DFT results

Ce1 Cl8 Na2 Sr1 [P2/m]
functional: r2SCAN+rVV10
cell volume per atom: 28.7 Å³ per atom

Nb1 O6 Pu1 Sr2 [C2/m]
functional: r2SCAN meta-GGA
cell volume per atom: 14.7 Å³ per atom